Computed values

[DFT (r2SCAN)] CaNbO3(100) surface (Pnma), film 11.3 angstroms in thickness: γ_surf = 1.43 J m⁻²
[PET-OMat-S (machine-learned potential)] Mg2FeGa3 (Cmcm), (010) surface, 8.5 Å film: γ_surf = 1.18 J m⁻²
[DFT (r2SCAN)] MgCdSSe(110) surface (Pmn21), film 10.8 angstroms in thickness: γ_surf = 0.44 J m⁻²
[DFT (PBEsol)] Cs2FeF6(11-20) surface (P-3m1), film 6.1 angstroms in thickness: γ_surf = 0.20 J m⁻²
[DFT (r2SCAN)] WRu2Si(110) surface (P4/mmm), film 8.1 angstroms in thickness: γ_surf = 2.68 J m⁻²
[DFT (PBEsol)] Ti2NbSn(110) surface (Ama2), film 8.5 angstroms in thickness: γ_surf = 1.90 J m⁻²
[PET-OMAD-S (machine-learned potential)] LiSbS(010) surface (P21/m), film 10.9 angstroms in thickness (remark: doubtful: the cells may differ in a second way, such as a distortion that only some of them made, so their differences needn't come from the stated change): γ_surf = 0.43 J m⁻²
[hybrid DFT (HSE06)] BaBi3(311) surface (Pm-3m), film 6.1 angstroms in thickness (remark: doubtful: it includes the strain energy of another functional's geometry): γ_surf = 0.32 J m⁻²
[MS-B86bl] KRh2P2(100) surface (I4/mmm), film 7.8 angstroms in thickness (remark: doubtful: it includes the strain energy of another functional's geometry): γ_surf = 1.02 J m⁻²
[PET-OMAD-S (machine-learned potential)] Ba2Zn2SiSn(11-20) surface (P-6m2), film 9.0 angstroms in thickness: γ_surf = 0.68 J m⁻²
[r2SCAN+SOC] ordered WGe0.5Si1.5(100) surface (P21/m), film 9.1 angstroms in thickness: γ_surf = 2.33 J m⁻²
[r2SCAN+SOC] La2Pd2Sn(100) surface (P4/mbm), film 15.6 angstroms in thickness: γ_surf = 1.18 J m⁻²
[N12] SrSn2Te3(010) surface (C2/m), film 6.8 angstroms in thickness: γ_surf = 0.49 J m⁻²
[PET-OMAD-S (machine-learned potential)] HfPdCuGa(110) surface (F-43m), film 4.4 angstroms in thickness: γ_surf = 1.56 J m⁻²
[r2SCAN+SOC] 211 MAX phase Ta2AlC(11-20) surface, film 7.7 angstroms in thickness (remark: doubtful: it includes the strain energy of another functional's geometry): γ_surf = 2.97 J m⁻²
[PET-MAD-S 1.6 (machine-learned potential)] IrRhZn4Si2 (P-6m2), (11-20) surface, 8.1 Å film (remark: doubtful: the cells may differ in a second way, such as a distortion that only some of them made, so their differences needn't come from the stated change): γ_surf = 1.48 J m⁻²
[hybrid DFT (HSE06)] RbAgI2(100) surface (I-4m2), film 4.5 angstroms in thickness: γ_surf = 0.11 J m⁻²
[DFT (r2SCAN)] LiBaBi(11-20) surface (P63/mmc), film 7.5 angstroms in thickness: γ_surf = 0.69 J m⁻²
[MACE-MPA-0 (machine-learned potential)] Ir2Co(100) surface (C2/m), film 4.7 angstroms in thickness: γ_surf = 2.91 J m⁻²
[DFT (PBEsol)] SrZrPI(11-20) surface (R3m), film 8.1 angstroms in thickness: γ_surf = 0.70 J m⁻²
[HSE12s] NiAu2Sn4(001) surface (C2/m), film 11.5 angstroms in thickness (remark: doubtful: it includes the strain energy of another functional's geometry): γ_surf = 0.85 J m⁻²
[DFT (PBEsol)] SnF3(001) surface (Fm-3m), film 4.3 angstroms in thickness: γ_surf = 0.25 J m⁻²
[DFT (PBEsol)] Fe8Sn(100) surface (I4/mmm), film 11.3 angstroms in thickness (remark: doubtful): γ_surf = 2.99 J m⁻²
[DFT (PBEsol)] SnSi3CGe3(11-20) surface (R3m), film 7.6 angstroms in thickness: γ_surf = 1.19 J m⁻²
[DFT (r2SCAN)] ordered W0.1Mo0.9(110) surface (P4/mmm), film 8.9 angstroms in thickness: γ_surf = 3.09 J m⁻²
[PET-MAD-S 1.6 (machine-learned potential)] CdSn4Se5(110) surface (I4/m), film 13.2 angstroms in thickness: γ_surf = 0.20 J m⁻²
[PET-MAD-S 1.6 (machine-learned potential)] Ca3PdCu(010) surface (P21/m), film 4.2 angstroms in thickness: γ_surf = 0.71 J m⁻²
[MACE-MPA-0 (machine-learned potential)] YMnSiN(100) surface (P4/nmm), film 3.6 angstroms in thickness: γ_surf = 1.61 J m⁻²
[r2SCAN+SOC] TlCdAsBr6(11-20) surface (P312), film 6.9 angstroms in thickness (remark: doubtful: it includes the strain energy of another functional's geometry): γ_surf = 0.08 J m⁻²
[MACE-MPA-0 (machine-learned potential)] Hf4AlP (I422), (100) surface, 9.8 Å film: γ_surf = 2.03 J m⁻²
[DFT (r2SCAN)] perovskite sodium iron trifluoride(100) surface, film 8.5 angstroms in thickness: γ_surf = 0.56 J m⁻²
[PET-OMat-S (machine-learned potential)] YAg2In(110) surface (Fm-3m), film 9.7 angstroms in thickness: γ_surf = 0.91 J m⁻²